Calculated properties

r2SCAN with semicore states run on amorphous InGaZnO4 of low density (5.53 g/cm³), Ga atom (bonded to 4 O at 1.83 to 1.96 Å), defect-free, quenched sample 8 (remark: such values missed their lab check; a learned potential made the glass) finished: ⁷¹Ga C_Q = 24.3 MHz